Computed values

- Pt4TeS3 [I-42m]: PET-OMAD-S (machine-learned potential) (remark: doubtful: the cell and its end members may not have kept one structure) energy relative to the composition-weighted average of PtS and PtTe in their P42/mmc forms 84.17 meV atom⁻¹